Crystal; Symmetry; System; Theory; Remark; Result
thermal ALD of Mo5Si3 on Si-terminated Mo5Si3(110) from MoF6, then Si2H6; -; doses: 10 Pa for 2 s then 100 Pa for 10 s, with 5 s purges; a mean-field microkinetic model on RPBE//rev-vdW-DF2 (worse than guessing on published processes); "this model missed its lab check; some by-products' volatility is assumed; saturation is unsure, as dense layers rebuild the surface; self-limited growth, off the film's composition; the amount may depend on the film's assumed reach"; "net Mo growth per cycle (400 °C) 2.7 atoms/nm²; net Si growth per cycle (400 °C) 5.4 atoms/nm²"
1H-WSe2 monolayer, free-standing, with two side-by-side Se vacancies in the upper Se plane and one Hf atom; -; at the transition state for crossing the sheet; r²SCAN+rVV10; -; deformation energy of the sheet 3.48 eV
HfSiO4; I41/amd; interstitial Ar; HSE06; "the carriers may be the host's own; a lower state may be missing; the guest may have taken a host atom's site; this method missed its lab check"; highest stable charge 2 e
(0001) face of β-Si3N4 carrying 6.0 Si–H and 6.0 NH per nm²; -; etch step (*N)2(*NH)SiH + HCl(g) → (*N)(*NH)SiHCl + *NH (HCl breaking the Si-N back bond (to *N)), 1.50 nm² surface cell; r²SCAN+rVV10; -; "length of the new Si-Cl bond in the product 2.24 Å; length of the new N-H bond in the product 1.01 Å"
near-interface Ga dangling bond (three N neighbours) with an extra Cl, SiO2 on polar-face Al0.25Ga0.75N; -; depth 0.5 Å in Al0.25Ga0.75N from interface 1 between metal-polar (0001) Al0.25Ga0.75N and SiO2; HSE06; "one site in one model; shallow levels aren't counted; a lower structure may be missing; the passivant also bonds to other atoms"; stable charge across the gap of Al0.25Ga0.75N 0.00 e
atomic O on the Ni-terminated δ-Ni2Si(100) surface; -; axes b < a < c, 1.9 O atoms/nm², most stable site; rev-vdW-DF2; -; "largest displacement of a host atom 0.16 Å; strain energy of the host lattice 0.26 eV"
α-quartz germanium(IV) oxide; -; Al_Ge–F_O center, charge -1, spin 1/2, about C1 symmetry, nucleus: Al with 3 O at 1.72 to 1.74 Å and 1 F at 1.73 Å, part of the defect, 3.28 Å from the atom with the most spin; HSE06; this charge is never the stable one; "quadrupole coupling eQVzz/h of ²⁷Al 6.35 MHz; field-gradient asymmetry η 0.44; net spin on the atom (in its Voronoi cell) 0.003 electrons; net p spin on the atom (in its PAW sphere) -0.001 electrons; net d spin on the atom (in its PAW sphere) -0.001 electrons"
hafnium zirconate; Pc; Cr_Hf, M_tot = 1 μ_B at q = +1, M_tot = 2 μ_B at q = 0; HISS + one-dimensional multiphonon theory with HSE06 coupling; "the host also self-traps holes; such values missed their lab check badly, and real capture can be far faster"; direct multiphonon capture cross-section at 300 K (hole capture at charge 0) 9.7e-16 cm²
the aqueous cleavage of the Ti-O bond of Ti(OH)3-OTi(OH)3 (a cluster model of TiO2) by HBr; -; 3 further explicit waters, etchant at 1 mol/L, its parts already together, a path on which the metal first binds the new group; PBE0-D3(BJ)/SMD//B3LYP-D4; "this method missed its lab check; rough, as its top isn't a saddle; the metal has fewer neighbors than in many solids, so may react far more easily than its film; the metal may hold too few waters; ωB97M-V's barriers on metals are below measured ones; forms with a further bridge, which can be much lower, were left out"; log10 of the Eyring rate per bond in s⁻¹ (25 °C, 1 mol/L of preassociated etchant) 3.6
amorphous phase of ZnSnO3; -; reaction Zn-O + NH3 → Zn-NH2 + H-O of one molecule with one Zn-O bond, averaged over 3 representative bonds; r²SCAN on r²SCAN+rVV10 geometries; "barely checked against measurements; a learned potential made the glass; probably about 0.2 eV too low, to judge by coupled cluster on molecules; the search is unsure in glasses with a metal; at some sites it includes a lasting rearrangement of the glass; at some sites the energy may include a settling of the glass"; transition-state energy (relative to the free gas and the empty glass) 2.03 eV
beta-gallium sesquioxide; C2/m; C_O–H_i center, O site with Ga coordination number 3 and average bond distance 1.91 Å, supercell moment 1 μB for charge +2, 0 μB for charge +1, metastable atomic arrangement for charge +1; DD-r²SCAN; "it has rearranged away from the named sites; one charge is never the lowest (negative U)"; "mass-weighted displacement ΔQ between the charge states (+2/+1) 3.43 amu^½ Å; largest displacement of an atom between the charge states (+2/+1) 0.57 Å"
one Ar atom on free-standing graphene with a divacancy whose 4 rim atoms each carry one H; -; -; transition-state theory on r²SCAN+rVV10; "not checked against measurements; rough, by a factor of ten or more; no tunnelling"; "log10 of the rate of crossing the barrier through the sheet in s⁻¹ (per opening, from the gas at 1 bar, 25 °C) -101.2; log10 of the prefactor for crossing the barrier through the sheet in s⁻¹ (per opening, from the gas at 1 bar, 25 °C) 5.3; log10 of the rate of crossing the barrier through the sheet in s⁻¹ (per opening, from the gas at 1 bar, 400 °C) -41.6; log10 of the prefactor for crossing the barrier through the sheet in s⁻¹ (per opening, from the gas at 1 bar, 400 °C) 5.5"